{"compound": "AgNO3", "space_group": "R3c", "method": "HSE06 hybrid DFT", "theoretical band gap [eV]": 3.49}
{"compound": "Bi2Ca4O9", "space_group": "P-3c1", "method": "DD-RSH-CAM with spin-orbit coupling", "theoretical band gap [eV]": 4.58}
{"compound": "Li3N", "space_group": "P63/mmc", "method": "HSE06+D3", "theoretical band gap [eV]": 2.31, "experimental value": "Li3N (P6/mmm): band gap 2.2 eV (300 K)"}
{"compound": "Cu2GeSeS2", "space_group": "Cc", "method": "r2SCAN meta-GGA", "theoretical band gap [eV]": 0.31}
{"compound": "MgSiSbP", "space_group": "I212121", "method": "DD-RSH-CAM with spin-orbit coupling", "theoretical band gap [eV]": 1.24}
{"compound": "La2TeS2", "space_group": "P-3m1", "method": "HSE06+D3", "theoretical band gap [eV]": 2.57}
{"compound": "GaAsF6", "space_group": "R-3", "method": "DD-RSH-CAM with spin-orbit coupling", "theoretical band gap [eV]": 7.58}
{"compound": "RhAgK2Br6", "space_group": "P-3m1", "method": "r²SCAN+rVV10", "theoretical band gap [eV]": 1.25}
{"compound": "Bi4AgTe7", "space_group": "P-3m1", "method": "HSE06+D3", "theoretical band gap [eV]": 0.00}
{"compound": "W7Ta", "space_group": "P4/mmm", "method": "r2SCAN meta-GGA", "theoretical band gap [eV]": 0.00}
{"compound": "CaSiO3-walstromite", "method": "r²SCAN+rVV10", "theoretical band gap [eV]": 5.52}
{"compound": "BaBS3", "space_group": "P1", "method": "HSE06 hybrid DFT", "theoretical band gap [eV]": 2.51}